SrLaCoFeO6 (Cm)
functional: r2SCAN+U
V_zz(Sr): -1.69 ×10²¹ V/m²
η_Q(Sr): 0.84
unsigned quadrupole coupling constant (QCC) of Sr: 12.5 MHz
highest nuclear quadrupole resonance frequency of strontium: 1.95 MHz
V_zz(La): -3.68 ×10²¹ V/m²
η_Q(La): 0.89